First-principles data

Q: What does PBEsol on HSE06 geometries give for a regular Si-Si bond with added H and Cl (charge 0; 1.0 Å into the Si from the interface; nearest its centre are Si at 1.2 Å, O at 1.4 Å and O at 1.5 Å) in a stack of model structure 2 for the SiO2-on-Si(001) system (remark: atoms' shifts narrowly missed their lab check; one small model of the interface)?
A: The initial-state Si 2p core-electron binding energy shift (ΔCEBE) induced by the defect on one atom lying 3.0 Å from its centre, the higher in value of 2 classes at that radius is 0.17 eV, the initial-state O 1s binding energy shift due to the defect, for a single atom 3.4 Å from the defect centre is 0.10 eV, the initial-state Si 2p binding energy shift due to the defect, for a single atom 3.5 Å from the defect centre is 0.03 eV, the initial-state O 1s binding energy shift due to the defect, for a single atom 3.6 Å from the defect centre is 0.07 eV, the initial-state O 1s binding energy shift due to the defect, for a single atom 3.9 Å from the defect centre is -0.20 eV and the initial-state Si 2p binding energy shift due to the defect, for a single atom 4.2 Å from the defect centre is -0.10 eV.